Computed values

| Compound | Space group | Method | Remark | E$_{form}$ [eV/atom] |
|---|---|---|---|---|
| rhombohedral WNbMo$_3$ | R3m, #160 | MACE-MPA-0 (machine-learned potential) | - | -0.08 |
| tetragonal ZrNb$_3$N$_4$ | I4/mmm, #139 | SG4 | doubtful: it includes the strain energy of another functional's geometry | -1.32 |